La2PtSi3 (P6/mmm) by r2SCAN meta-GGA → shear modulus μ 66 GPa, modulus of elasticity in tension 164 GPa
Fe3Al3Si2 (P-1) by r2SCAN meta-GGA → shear modulus μ 94 GPa, modulus of elasticity in tension 233 GPa
CaNi12B6 (R-3m) by r2SCAN meta-GGA → shear modulus μ 104.5 GPa, modulus of elasticity in tension 266 GPa
Ga$_4$As$_3$N (P$\bar{4}$3m, #215) by r2SCAN meta-GGA → shear modulus μ 52.5 GPa, modulus of elasticity in tension 131 GPa
Na6Cu9(PO4)8 (P-1) by r2SCAN+U → shear modulus μ 38 GPa, modulus of elasticity in tension 96 GPa
Mg$_2$Sc$_3$CrS$_8$ (R$\bar{3}$m, #166) by r2SCAN meta-GGA → shear modulus μ 30 GPa, modulus of elasticity in tension 79 GPa
cristobalite-type BPO$_4$ (I$\bar{4}$, #82) by r2SCAN+rVV10 → shear modulus μ 67 GPa, modulus of elasticity in tension 150 GPa
LiV(HPO$_4$)$_2$ (P2$_1$2$_1$2, #18) by r2SCAN+U+rVV10 → shear modulus μ 42 GPa, modulus of elasticity in tension 104 GPa